* amorphous 2:3:1 indium-gallium-zinc oxide, In atom (bonded to 6 O at 2.05 to 2.36 Å), pristine structure from quench run 7: HSE06 on r²SCAN geometries (remark: such values missed their lab check, which had only other elements; a learned potential made the glass) ¹¹⁵In quadrupole coupling C_Q (eQV_zz/h) 295 MHz
* monoclinic hafnium(IV) oxide, In_Hf-Li_i pair, charge +1, spin 1/2, about C1 symmetry, nucleus: O with 3 Hf at 2.04 to 2.12 Å, 2.78 Å from the atom with the most spin: HSE06 PAW-sphere p spin population of the atom 0.026 electrons
* α-cristobalite SiO2(101) with 4.9 NH2 per nm², band of the N-C stretch of CH2 bonded to C and N (mixed with the N-C stretch of CH3 bonded to N; 2 modes per cell) at the reacting site after the step N-H* + Hf(NEtMe)4 → N-Hf(NEtMe)3* + HNEtMe, 1.6 nm² cell: rev-vdW-DF2 (remark: such values missed their lab check in r2SCAN+rVV10; one of several forms of this termination; the product may have lower forms) intensity-weighted mean harmonic frequency 1145 cm⁻¹
* manganese diffusion along the CSL heterointerface of Cu(111) and Ti(0001), 4:3 coincidence cell, rotation angle 30°, Ti strained by -0.6% and -0.6%: RPBE (remark: the same calculation in r2SCAN missed its lab check; an idealized interface) energy barrier for migration along [-101] of the pair formed by Mn on a Cu site and a Cu vacancy 0.72 eV, energy barrier for migration along [1-21] of the pair formed by Mn on a Cu site and a Cu vacancy 0.72 eV
* zincblende gallium monoarsenide in F-43m, B_Ga-Ga_As pair, charge +1, spin 1/2, about Cs symmetry, nucleus: As with 4 Ga at 2.45 to 2.48 Å, 3.79 Å from the atom with the most spin, mean of 2 alike: HSE06 (remark: probably depends on the cell's size) C_Q(⁷⁵As) 31.7 MHz, EFG asymmetry parameter η 0.39, Voronoi spin population of the atom 0.033 electrons, local s-channel spin population (PAW-sphere projection) 0.002 electrons, PAW-sphere p spin population of the atom 0.017 electrons, integrated d spin density inside the atomic PAW sphere 0.001 electrons
* pristine InAs(110), Cl atom (in Cl3Hf; bonded to Hf; Cl-Hf 2.33 Å; one of 2 alike) of the adsorbed product of the step HfCl4 → HfCl3* + Cl*, areal coverage of 0.64 per square nanometer: PBEsol ΔSCF on r²SCAN+rVV10 geometries (remark: not checked against measurements; the product may have lower forms) Cl 2p3/2 BE shift (reference: Cl attached to Hf in HfCl4 vapor) -1.57 eV
* amorphous oxide of In and Ga in the atomic ratio 1:5, Ga atom (bonded to 4 O; 3.98 Å from the defect) at an O vacancy holding one H (charge -1; as H on metal; the missing O was bonded to 1 In and 2 Ga; nearest metals Ga at 1.8 Å, In at 2.1 Å, Ga at 2.1 Å, Ga at 3.4 Å and Ga at 3.6 Å): LAK on r²SCAN geometries (remark: such values missed their lab check; a learned potential made the glass; metals trap two of the electrons, and in HSE06 such forms are almost never as stable as charge +1; the sign means little, as η is near 1) ⁷¹Ga quadrupole coupling C_Q (eQV_zz/h) 17.7 MHz
* HfO2 on (001)-oriented Si, Si atom (bonded to 1 O at 1.77 Å, 2 Si at 2.42 to 2.43 Å and 1 Hf at 3.08 Å; 1.3 Å from the defect's centre; 0.1 Å into the Si from the interface) at an O vacancy (charge 0; 1.0 Å into the amorphous HfO2 from the interface) in a stack: r²SCAN ΔSCF on HSE06 geometries (remark: atoms' shifts narrowly missed their lab check; one small model of the interface; the frozen core made Si's shifts 12% too large in test molecules) ΔE_B(Si 2p) relative to the same atom in the defect-free system -1.04 eV